## BaCuGa2 in #63, (110) surface, d_slab = 7.8 Å
SOGGA results
E_vac − E_F: 3.85 eV

## BaPt2Zn2 in #139, (100) surface, d_slab = 4.3 Å
AM05 results
E_vac − E_F: 2.75 eV